Simulation summary

[r2SCAN+rVV10] monoclinic Ru3S5F2 (space group P2_1/c, #14): average volume per atom = 14.8 A^3/atom
[DFT (r2SCAN)] tetragonal Cs4AgSb2Cl12 (space group P4/mmm, #123), (112) surface plane: workfunction = 5.61 eV
[DFT (PBEsol)] cubic MgZrCo4 (space group F-43m, #216): calculated bandgap = 0.00 eV
[r2SCAN0] orthorhombic caesium metaphosphate (space group Pbcm, #57): average volume per atom = 20.6 A^3/atom
[DFT (r2SCAN)] cubic Ba2MgIrO6 (space group Fm-3m, #225): average volume per atom = 13.2 A^3/atom
[DFT (r2SCAN)] orthorhombic Mo3CrC3 (space group Pca2_1, #29): enthalpy of formation = -0.04 eV/atom
[DFT (r2SCAN)] V4Si (space group P213): crystallographic density D_x = 5.81 g cm⁻³, ΔE vs. competing phases = 170 meV per atom, E_coh = 4.92 eV/atom, electronic DOS g(E_F) = 0.73 per eV per atom
[DFT (r2SCAN)] trigonal YRh3In2 (space group P-3m1, #164): enthalpy of formation = -0.71 eV/atom
[r2SCAN+rVV10] Co3TiS5 (space group P-3m1): average volume per atom = 15.1 A^3/atom
[DFT (PBEsol)] SrFeAlTiN2 (space group P21/m), (001) surface: surface energy σ = 1.36 J/m²
[r2SCAN+rVV10] trigonal Ni2MnTe6 (space group P-31m, #162): calculated bandgap = 0.00 eV
[HSE06 with spin-orbit coupling] monoclinic KNbMoO6 (space group Cc, #9): calculated bandgap = 4.13 eV
[DFT (r2SCAN)] BaLaO2 (space group P-6m2): average volume per atom = 18.9 A^3/atom
[PBEsol+DMFT at 600 K with a fixed double counting] LiMg2Fe3Te6 (space group P-31m), double counting: fixed, bands: pbesol, kelvin: 600: share of the density of states projected onto magnetic ions at the poorer gap edge in dynamical mean-field theory (0 if there is no gap or a wide band sets it) = 0.00 %, site-averaged persistent magnetic moment μ_Fe in DMFT = 2.97 μB
[HSE06+D3] tetragonal PdTe2O5 (space group P-42_1m, #113): average volume per atom = 15.5 A^3/atom
[RPBE against the same mixture relaxed again] Ba3NiPd5 (space group P-3m1), compare: mixture: energy above the competing-phase mixture (RPBE) = 56 meV per atom